Computed values

| Compound | Space group | System | Theory | Remark | Ballistic conductance ratio G/G_clean (same crystallographic direction) |
|---|---|---|---|---|---|
| cubic scandium trialuminide | Pm-3m | free-standing (111) nanofilm (thickness 0.71 nm), 3 layers of atoms, upper face decorated with ordered oxygen adatoms (3.5 nm⁻²), J ∥ [1-21], T = 300 K | r²SCAN | not checked against measurements; for the clean film: very sensitive to the Fermi level | 1.37 |